DFT results

1. bare Mo(110), surface Mo atom (bonded to 10 Mo, and to N of the adsorbate; 0.2 Å above the adsorbate-free surface's top heavy atom; one of 2 alike) beside intact adsorbed Hf(NMe2)4, coverage 0.89 per nm²: RPBE ΔSCF on r2SCAN+rVV10 geometries (remark: its lab check passed, but had no case like this) Mo 3d5/2 binding energy (referenced to the Fermi level, calibrated to one measured line) 227.80 eV, Mo 3d5/2 chemical shift referenced to the substrate's own Mo 3d5/2 line -0.10 eV